compound  symmetry  system  method  remark  result
α-Al2O3  R-3c  Al-site Mn (Mn_Al), charge +1, spin 3/2, about C3 symmetry, nucleus: Al with 6 O at 1.85 to 1.96 Å, 3.28 Å from the atom with the most spin, mean of 3 alike  PBEsol on HSE06 geometries  the sign means little, as η is near 1  quadrupole coupling constant CQ(²⁷Al) -1.71 MHz
AlN  -  Ti–Mg defect pair (Ti_Al–Mg_Al), charge -1, spin 1/2, about Cs symmetry, nucleus: Al with 4 N at 1.85 to 1.90 Å, 3.18 Å from the atom with the most spin, mean of 2 alike  HSE06  -  quadrupole coupling constant CQ(²⁷Al) 2.26 MHz; ηQ 0.89; local spin population from Voronoi analysis 0.005 electrons; atomic s spin population ρs (PAW sphere) 0.001 electrons; PAW-sphere p spin population of the atom 0.002 electrons